Hf on Al's site next to interstitial O in alpha-Al2O3 in R-3c (charge 0, spin 1/2, about C1 symmetry, nucleus: O with 3 Al at 1.79 to 1.99 Å and 1 Hf at 2.00 Å, 3.77 Å from the atom with the most spin) was studied in HSE06 (remark: this charge is never the stable one), where its l = 1 component of the spin population in the atom's PAW sphere equals 0.027 electrons. Mg at the Hf position neighboring Ti at the Hf position (Mg$_\text{Hf}$–Ti$_\text{Hf}$) in HfZrO$_{4}$ in Pc (polar orthorhombic phase, Hf and Zr in alternate (001) planes, charge -1, spin 1/2, about C1 symmetry, nucleus: O with 1 Mg at 2.10 Å, 1 Hf at 2.28 Å and 1 Zr at 2.29 Å, with the most spin) was studied in HSE06 (remark: this charge is never the stable one), where its l = 1 component of the spin population in the atom's PAW sphere equals 0.692 electrons. Al at the Sn position neighboring Ga at the Sn position (Al$_\text{Sn}$–Ga$_\text{Sn}$) in rutile SnO$_{2}$ (charge -1, spin 1/2, about Cs symmetry, nucleus: O with 1 Al at 2.09 Å, 1 Sn at 2.19 Å and 1 Ga at 2.23 Å, with the most spin) was studied in HSE06, where its l = 1 component of the spin population in the atom's PAW sphere equals 0.725 electrons. Sc at the Mg position neighboring Ti at the Mg position (Sc$_\text{Mg}$–Ti$_\text{Mg}$) in cubic MgO in Fm$\bar{3}$m (charge +1, spin 1, about C2v symmetry, nucleus: O with 4 Mg at 2.07 to 2.16 Å, 1 Sc at 2.11 Å and 1 Ti at 2.15 Å, 2.15 Å from the atom with the most spin, mean of 2 alike) was studied in HSE06, where its l = 1 component of the spin population in the atom's PAW sphere equals 0.006 electrons. A vacant O site (Va$_\text{O}$) in monoclinic InGaZnO$_{4}$ in P2/m (Ga and Zn ordered in rows, charge +1, spin 1/2, on the O site with 3 In and 1 Zn at a mean 2.12 Å, about Cs symmetry, nucleus: O with 2 Ga at 1.90 Å and 1 Zn at 1.94 Å, 3.21 Å from the atom with the most spin) was studied in HSE06 (remark: this charge is never the stable one), where its l = 1 component of the spin population in the atom's PAW sphere equals 0.015 electrons. Co at the Ti position (Co$_\text{Ti}$) in anatase (TiO$_{2}$) (charge -1, spin 2, about Cs symmetry, nucleus: O with 2 Ti at 1.92 to 1.93 Å and 1 Co at 1.96 Å, 1.96 Å from the atom with the most spin) was studied in HSE06, where its l = 1 component of the spin population in the atom's PAW sphere equals 0.141 electrons. O at the N position neighboring Zn at the Al position (O$_\text{N}$–Zn$_\text{Al}$) in wurtzite AlN in P6$_{3}$mc (charge +1, spin 1/2, about Cs symmetry, nucleus: N with 4 Al at 1.89 Å, 2.95 Å from the atom with the most spin, mean of 2 alike) was studied in HSE06, where its l = 1 component of the spin population in the atom's PAW sphere equals 0.033 electrons. Si on Hf's site next to Ti on Hf's site in HfO2 in Pca21 (charge +1, spin 1/2, about C1 symmetry, nucleus: O with 3 Hf at 2.00 to 2.23 Å, 2.79 Å from the atom with the most spin) was studied in HSE06 (remark: a lower, rearranged state exists; the electron may be partly the host's own), where its l = 1 component of the spin population in the atom's PAW sphere equals 0.030 electrons. La on Zr's site next to a vacancy of O in monoclinic ZrO2 in P21/c (charge 0, spin 1/2, on the O site with 3 Zr at a mean 2.09 Å, about C1 symmetry, nucleus: O with 4 Zr at 2.15 to 2.33 Å, 2.15 Å from the atom with the most spin) was studied in HSE06, where its l = 1 component of the spin population in the atom's PAW sphere equals 0.014 electrons. Within HSE06, Mg at the Si position neighboring the Li interstitial (Mg$_\text{Si}$–Li$_\text{i}$) in α-quartz SiO$_{2}$ (charge 0, spin 1/2, about C1 symmetry, nucleus: O with 1 Si at 1.67 Å and 1 Mg at 1.99 Å, with the most spin) is found to have a l = 1 component of the spin population in the atom's PAW sphere of 0.692 electrons. Within HSE06, Au at the Ti position (Au$_\text{Ti}$) in tetragonal SrTiO$_{3}$ in I4/mcm (charge 0, spin 1/2, about C1 symmetry, nucleus: O with 1 Ti at 1.97 Å, 1 Au at 1.99 Å and 3 Sr at 2.59 to 2.91 Å, 1.99 Å from the atom with the most spin) (remark: this charge is never the stable one; some of the distortion may be the host's own) is found to have a l = 1 component of the spin population in the atom's PAW sphere of 0.019 electrons. Cu at the Y position (Cu$_\text{Y}$) in cubic Y$_{2}$O$_{3}$ in Ia$\bar{3}$ (charge +2, spin 1, on the Y site with 6 O at a mean 2.28 Å, about C1 symmetry, nucleus: O with 4 Y at 2.18 to 2.39 Å, 2.76 Å from the atom with the most spin) was studied in HSE06 (remark: a lower, rearranged state exists), where its l = 1 component of the spin population in the atom's PAW sphere equals 0.086 electrons. Hg at the Si position (Hg$_\text{Si}$) in β-Si$_{3}$N$_{4}$ (charge -1, spin 1/2, about Cs symmetry, nucleus: N with 3 Si at 1.73 to 1.74 Å, 2.58 Å from the atom with the most spin) was studied in HSE06, where its l = 1 component of the spin population in the atom's PAW sphere equals 0.056 electrons. Within HSE06, Al at the Si position neighboring an O antisite on the N site (Al$_\text{Si}$–O$_\text{N}$) in orthorhombic Si$_{2}$N$_{2}$O in Cmc2$_{1}$ (charge -1, spin 1/2, about C1 symmetry, nucleus: N with 3 Si at 1.73 to 1.74 Å, 2.73 Å from the atom with the most spin) (remark: this charge is never the stable one) is found to have a l = 1 component of the spin population in the atom's PAW sphere of 0.025 electrons. Fe at the Ga position neighboring Li at the Ga position (Fe$_\text{Ga}$–Li$_\text{Ga}$) in monoclinic Ga$_{2}$O$_{3}$ (charge -1, spin 2, on the Ga site with 4 O at a mean 1.84 Å and the Ga site with 6 O at a mean 2.00 Å, about C1 symmetry, nucleus: O with 2 Ga at 1.84 to 1.85 Å and 1 Fe at 1.93 Å, 1.93 Å from the atom with the most spin) was studied in HSE06, where its l = 1 component of the spin population in the atom's PAW sphere equals 0.054 electrons. As on O's site in bixbyite In2O3 in Ia-3 (charge +2, spin 1/2, about C1 symmetry, nucleus: O with 4 In at 2.12 to 2.25 Å, 2.95 Å from the atom with the most spin) was studied in HSE06 (remark: this charge is never the stable one), where its l = 1 component of the spin population in the atom's PAW sphere equals 0.045 electrons. The Mo interstitial (Mo$_\text{i}$) in wurtzite GaN (charge +2, spin 1, about Cs symmetry, nucleus: N with 3 Ga at 1.93 to 1.96 Å and 1 Mo at 2.08 Å, 2.08 Å from the atom with the most spin) was studied in HSE06, where its l = 1 component of the spin population in the atom's PAW sphere equals 0.081 electrons. Within HSE06, F at the O position neighboring the H interstitial (F$_\text{O}$–H$_\text{i}$) in hafnon (HfSiO$_{4}$) (charge +1, spin 1/2, about C1 symmetry, nucleus: O with 1 Si at 1.64 Å, 1 H at 1.82 Å and 2 Hf at 2.14 to 2.29 Å, 1.82 Å from the atom with the most spin) (remark: this charge is never the stable one) is found to have a l = 1 component of the spin population in the atom's PAW sphere of 0.098 electrons.